{"compound": "magnesium rhodium oxide (Mg3RhO6)", "space_group": "#148", "method": "GGA-PBEsol", "remark": "doubtful: a missing or small moment may come from starting with too little spin, or none", "E_form [eV atom⁻¹]": -1.85}
{"compound": "MoSn2S5Se", "space_group": "#156", "method": "vdW-DF3-opt2", "E_form [eV atom⁻¹]": -0.50}
{"compound": "rubidium aluminum fluoride (Rb3AlF6)", "space_group": "#87", "method": "r²SCAN", "E_form [eV atom⁻¹]": -3.41}
{"compound": "intermetallic Ta2Co7", "space_group": "#12", "method": "HSE06", "remark": "doubtful", "E_form [eV atom⁻¹]": -0.16}
{"compound": "calcium lanthanum aluminum sulfide (CaLaAlS4)", "space_group": "#11", "method": "GGA-PBEsol", "E_form [eV atom⁻¹]": -1.78}
{"compound": "In3Al4AsSb6", "space_group": "#160", "method": "GGA-PBEsol", "E_form [eV atom⁻¹]": -0.10}
{"compound": "Ni3IrPt4", "space_group": "I4/mmm", "method": "r²SCAN", "remark": "doubtful: it includes the strain energy of another functional's geometry", "E_form [eV atom⁻¹]": -0.07}
{"compound": "Ca4BiS2Cl", "space_group": "#139", "method": "WC", "E_form [eV atom⁻¹]": -1.87}
{"compound": "PbZn4S3Se2", "space_group": "#119", "method": "WC", "remark": "doubtful: it includes the strain energy of another functional's geometry", "E_form [eV atom⁻¹]": -0.62}
{"compound": "intermetallic Sc4FePd2Zn", "space_group": "#166", "method": "PET-OMat-S (machine-learned potential)", "E_form [eV atom⁻¹]": -0.55}
{"compound": "intermetallic NbCu7", "space_group": "#225", "method": "r²SCAN", "E_form [eV atom⁻¹]": 0.23}
{"compound": "manganese lead germanide (Mn16PbGe)", "space_group": "#12", "method": "LDA", "remark": "doubtful: it includes the strain energy of another functional's geometry", "E_form [eV atom⁻¹]": 0.12}
{"compound": "PdAu2InBi", "space_group": "P3m1", "method": "LDA", "remark": "doubtful: it includes the strain energy of another functional's geometry", "E_form [eV atom⁻¹]": 0.03}
{"compound": "intermetallic Mo3MnIr4", "space_group": "#65", "method": "optPBE-vdW", "remark": "doubtful: it includes the strain energy of another functional's geometry", "E_form [eV atom⁻¹]": -0.26}
{"compound": "intermetallic MgLa2Co2", "space_group": "#65", "method": "GGA-PBEsol", "E_form [eV atom⁻¹]": -0.06}
{"compound": "intermetallic MnFe5Pt2", "space_group": "#139", "method": "optPBE-vdW", "remark": "doubtful: it includes the strain energy of another functional's geometry", "E_form [eV atom⁻¹]": -0.02}